First-principles data

compound & space group & system & functional & remark & result \\
\hline
Ag1 In5 La6 & - & (010)-oriented film, parent-cubic {110} orientation, thickness of about 8 Å, with replacement of the outermost indium by tin & GGA-PBEsol & - & density of states within about 0.2 eV of the Fermi level 1.275 states/eV per atom \\
Ge6 Ti2 V1 & C222, No. 21 & neutral titanium vacancy (Vac_Ti), 36-atom simulation cell & vdW-DF3-opt2 & - & density of states within about 0.4 eV of the Fermi level 0.474 states/eV per atom \\
O2 S7 W3 & Cmmm, No. 65 & - & vdW-DF2 & - & density of states within about 0.4 eV of the Fermi level 0.570 states/eV per atom \\
Au2 Ni1 Pd1 Sn6 (010) & P2₁/c, No. 14 & 12.8 Å thick film & HSE06 & - & density of states within about 0.2 eV of the Fermi level 0.317 states/eV per atom \\
Nb1 S3 Se3 Ta3 & Pm, No. 6 & - & LAK & doubtful: it includes the strain energy of another functional's geometry & formation energy -0.96 eV/atom \\
vysotskite (PdS) & P42/m & Ni substituting for Pd (site 3 of 3), 1 in 16 & r2SCAN+rVV10 & - & substitution energy 0.22 eV \\
C2 In1 Zn1 Zr4 & P6̄m2, No. 187 & gallium on the zinc site (GaZn), on 1 of 4 sublattice sites & HISS & - & density of states within about 0.4 eV of the Fermi level 0.362 states/eV per atom \\
Ti6C3SO & C2 & - & MACE-MPA-0 (machine-learned potential) & - & shear modulus (Hill average) 107.3 GPa; Young's modulus (Hill average) 265.5 GPa; highest zone-centre vibration of the computed cell 589.0 cm⁻¹; energy of mixing from Ti6C3O2 and Ti6C3S2 in the C2/m structure 49.08 meV/atom; Poisson's ratio (Hill average) 0.237; longitudinal speed of sound in a polycrystal 8.147 km/s \\